Simulation summary

PBE0-D3(BJ)//ωB97X-D3(BJ) predicts that gaseous Ir(O2CH) (name: (formato)iridium) (remark: not checked against measurements; a ground state's spin is unsure) has a vertical ionization energy of 8.57 eV, an adiabatic ionization potential of 8.04 eV, a VEA of 1.40 eV, an AEA with rearrangement upon electron attachment of 2.01 eV and a vertical detachment energy of the isomerized anion of 2.30 eV.